DFT results

- InAlSbAs (R3m): r2SCAN (remark: doubtful: it includes the strain energy of another functional's geometry) formation energy -0.36 eV/atom
- Ni2Pt2CoFeMn2 (No. 99), 1/1 SL: PBEsol formation energy -0.04 eV/atom
- ZnSiS3 (No. 9): PBEsol formation energy -0.67 eV/atom
- NbWRe (Cmmm), 1 + 1 superlattice: PBEsol formation energy -0.07 eV/atom
- Mn2SrBaO6 (No. 187), 1/1 SL: PBE formation energy -2.25 eV/atom
- GaAlAsSb (No. 6), 3/3 SL: PET-OMat-S (machine-learned potential) formation energy -0.24 eV/atom
- AlLiPBr (No. 186): PBEsol formation energy -0.21 eV/atom
- ScInAlN3 (I4mm): PBE (remark: doubtful: it includes the strain energy of another functional's geometry) formation energy -0.78 eV/atom
- Au2Pd2In3Sn (Pmm2): PET-OMAD-S (machine-learned potential) formation energy -0.35 eV/atom
- Sn3Mg3S4Se2 (No. 10), 1/1 SL: PBE formation energy -0.78 eV/atom
- WS2, two-dimensional crystal: r2SCAN+rVV10 formation energy -0.91 eV/atom
- Mo2S2TeSe (No. 160), 2/2 SL: PBE+D3(BJ) formation energy -0.71 eV/atom
- SnPbSeTe (No. 123): PBEsol formation energy -0.36 eV/atom
- TlScSeS (No. 10), 1/1 SL: PBEsol formation energy -1.32 eV/atom
- Zn2Cd4PtPd (No. 25), 1/1 SL: PET-MAD-S 1.6 (machine-learned potential) formation energy -0.22 eV/atom
- MnFeCo2Ni2 (P4mm), 1 + 1 superlattice: PET-OMat-S (machine-learned potential) formation energy 0.02 eV/atom
- ordered KCl0.5Br0.5 (No. 166): PBE formation energy -1.92 eV/atom
- SnSr6GeO2 (No. 123), 1/1 SL: PBEsol formation energy -1.52 eV/atom
- ReScSr2O6 (No. 225): SevenNet-l3i5 (machine-learned potential) formation energy -2.65 eV/atom
- Pb2SiGeC4 (No. 156), 1/1 SL: PBE formation energy 0.95 eV/atom
- LuSbN2F2 (No. 115): PBEsol (remark: doubtful: it includes the strain energy of another functional's geometry) formation energy -1.69 eV/atom
- Ti2ZrHfGe4 (No. 25), 1/1 SL: TPSS (remark: doubtful: it includes the strain energy of another functional's geometry) formation energy -0.56 eV/atom
- Mn6InGaC2 (Fm-3m), 1 + 1 superlattice: r2SCAN (remark: doubtful: it includes the strain energy of another functional's geometry) formation energy 0.02 eV/atom
- Zr2S2TeSe (P3m1): optB88-vdW (remark: doubtful: it includes the strain energy of another functional's geometry) formation energy -1.45 eV/atom
- WTaZr (No. 74): r2SCAN formation energy 0.32 eV/atom
- ZrHfSiGeO8 (No. 82), 1/1 SL: SevenNet-l3i5 (machine-learned potential) formation energy -2.80 eV/atom
- Sn2Mn3V3 (No. 187): PBEsol formation energy -0.02 eV/atom
- LiNaTeSe (No. 156), 2/2 SL: r2SCAN formation energy -0.87 eV/atom
- NbTaCN (No. 51), 1/1 SL: PET-OMat-S (machine-learned potential) formation energy -0.82 eV/atom
- Zn3Mg3SSe5 (No. 8), 2/2 SL: r2SCAN formation energy -1.17 eV/atom
- ordered Mo0.5W0.5N (No. 156), 2/2 SL: PBEsol formation energy -0.53 eV/atom
- SbAsS2I2 (No. 11), 4/4 SL: r2SCAN+D3(BJ) formation energy -0.42 eV/atom